Calculated properties

With r2SCAN+SOC, we obtain for CaZnGe (space group P-62m) a formation energy of -0.6 eV/atom.

Calculations on LaYCu2Hf4N8 (space group Amm2) with HSE yield a formation energy of -1.4 eV/atom.

With DFT-LDA, we obtain for SnSbO2Cl (space group Cmcm) (remark: doubtful: it includes the strain energy of another functional's geometry) a formation energy of -1.5 eV/atom.

With MS1, we obtain for a nanosheet of NbWS3Se (space group P21/m) (1 layer) (remark: doubtful: it includes the strain energy of another functional's geometry) a formation energy of -0.8 eV/atom.

Calculations on TiPdAl (space group P63/mmc) with MS-B86bl (remark: doubtful: it includes the strain energy of another functional's geometry) yield a formation energy of -0.7 eV/atom.

Calculations on Pd6AuSb2 (space group C2/m) with HSE (remark: doubtful: it includes the strain energy of another functional's geometry) yield a formation energy of -0.5 eV/atom.

With GGA-PBEsol, we obtain for TiSiC2 (space group P-4m2) a formation energy of 0.0 eV/atom.

Calculations on Cd2Sn2PSb3 (space group C2) with GGA-PBEsol yield a formation energy of 0.0 eV/atom.

With PET-OMat-S (machine-learned potential), we obtain for Hf4Zr2TiN7 (space group R3m) a formation energy of -1.8 eV/atom.

With r²SCAN, we obtain for TiNb2Ni3Cu3Al3 (space group Imm2) a formation energy of -0.4 eV/atom.

With r2SCAN+SOC, we obtain for BaInP (space group Pnma) (remark: doubtful: it includes the strain energy of another functional's geometry) a formation energy of -1.0 eV/atom.

With SevenNet-0 (machine-learned potential), we obtain for PtRh3Ni2Al6 (space group I4mm) a formation energy of -0.9 eV/atom.

Calculations on a nanosheet of ZrSnS4 (space group P21/m) (1 layer) with rVV10 yield a formation energy of -1.0 eV/atom.

Calculations on CrRh8 (space group I4/mmm) with PET-OMat-S (machine-learned potential) yield a formation energy of -0.1 eV/atom.

Calculations on Ti4TaMo3C6 (space group P1) with HSE yield a formation energy of -0.7 eV/atom.

Calculations on Al4Se5S (space group Cm) with PET-MAD-S 1.6 (machine-learned potential) yield a formation energy of -1.1 eV/atom.

Calculations on Co4Sb4Te3S (space group P1) with r²SCAN yield a formation energy of -0.2 eV/atom.

Calculations on CsPbIBr2 (cesium lead iodide dibromide) (space group Cmc21) with r²SCAN yield a formation energy of -1.5 eV/atom.

Calculations on MgYPd4Sn2 (space group R-3m) with MACE-MPA-0 (machine-learned potential) yield a formation energy of -0.8 eV/atom.

Calculations on Sc4ZrNi5 (space group P4/mmm) with r2SCAN+rVV10 yield a formation energy of -0.4 eV/atom.

With r²SCAN, we obtain for Y2GaSi2 (space group Immm) a formation energy of -0.8 eV/atom.

With BEEF-vdW, we obtain for Ca3Ni2Sn4 (space group C2/m) (remark: doubtful: it includes the strain energy of another functional's geometry) a formation energy of -0.5 eV/atom.

Calculations on HfNbAg (space group P4/nmm) with r²SCAN yield a formation energy of -0.1 eV/atom.

Calculations on RbKZnGe (space group Amm2) with HSE yield a formation energy of -0.1 eV/atom.